DFT results

Q: What does PBEsol+U+SOC give for GdCoPbSi2 (gadolinium cobalt lead silicide) (space group Aem2, no. 39)?
A: The net spin moment is 1.40 μB/atom.

Q: What does r2SCAN give for MgMoF6 (magnesium molybdenum fluoride) (space group P6_3/mmc, no. 194)?
A: The net spin moment is 0.25 μB/atom.

Q: What does HSE06 give for Gd2S2Te (space group P-3m1)?
A: The net spin moment is 2.80 μB/atom.

Task: estimate the PBEsol result for Pd3CoPtNi5 intermetallic (space group Pm, no. 6) (lattice parameters set to Fe3CoPtNi5 values).
Answer: net spin moment 0.61 μB/atom

Q: What does optPBE-vdW give for TiWCo5RhAl4 (space group Pmmm, no. 47)?
A: The net spin moment is 0.22 μB/atom.

Task: estimate the PBEsol result for Mn5CoPd3Pt (space group P4mm).
Answer: net spin moment 2.20 μB/atom

Task: estimate the PBEsol+SOC result for CsGdS2 (cesium gadolinium sulfide) (space group R-3m, no. 166).
Answer: net spin moment 1.74 μB/atom

Q: What does GAM give for Ce2S2Cl5 (space group Cmmm, no. 65)?
A: The net spin moment is 0.00 μB/atom.

Q: What does HISS give for CoZr4N5 (cobalt zirconium nitride) (space group I4/m, no. 87) (ferromagnetic configuration)?
A: The net spin moment is 0.23 μB/atom.

Q: What does LDA give for RhCo3O (rhodium cobalt oxide) (space group Pm-3m, no. 221)?
A: The net spin moment is 1.12 μB/atom.

Task: estimate the HSE06 result for FeCo3Ag intermetallic (space group Cmcm, no. 63) (lattice parameters set to FePd3Ag values).
Answer: net spin moment 1.82 μB/atom

Q: What does PBEsol give for MnCoNbSi2 (manganese cobalt niobium silicide) (space group I-4m2, no. 119) (remark: not the ground state)?
A: The net spin moment is 0.47 μB/atom.

Q: What does r2SCAN give for Ir4Mn intermetallic (space group C2/m, no. 12) (under 4 GPa)?
A: The net spin moment is 0.00 μB/atom.

Task: estimate the PBEsol result for MnNiGe4 (space group P4/mmm).
Answer: net spin moment 0.08 μB/atom

Task: estimate the LAK result for RuIrCo intermetallic (space group P3m1, no. 156) (under 8 GPa).
Answer: net spin moment 0.75 μB/atom

Q: What does r2SCAN give for MnCu3Zn4 (space group P4/mmm) (-0.75% biaxial strain in the (100) plane)?
A: The net spin moment is 0.47 μB/atom.

Task: estimate the r2SCAN result for ordered Fe7Al0.5Ga0.5 (space group Cmmm, no. 65).
Answer: net spin moment 2.25 μB/atom

Task: estimate the PBEsol+SOC result for CeCoAs2 (space group P4/nmm).
Answer: net spin moment 0.13 μB/atom

Q: What does TM give for Ag2CoI4 (silver cobalt iodide) (space group P-42m, no. 111) (↑↑↓)?
A: The net spin moment is 0.14 μB/atom.

Task: estimate the PBEsol result for PuTl3 intermetallic (space group Pm-3m, no. 221).
Answer: net spin moment 0.00 μB/atom

Q: What does r2SCAN give for RuCo3Ni3 intermetallic (space group R3m, no. 160) (+1.5% biaxial strain parallel to (0001))?
A: The net spin moment is 1.24 μB/atom.

Task: estimate the PBEsol result for EuPt4Ag intermetallic (space group F-43m, no. 216) (remark: not the ground state).
Answer: net spin moment 1.10 μB/atom

Task: estimate the WC result for Fe3Zn (space group I4/mmm).
Answer: net spin moment 1.72 μB/atom

Task: estimate the r2SCAN result for CaRuPb2O6 (calcium ruthenium lead oxide) (space group R-3, no. 148) (ordered R-3 structure with 50% unlike-atom pairs).
Answer: net spin moment 0.21 μB/atom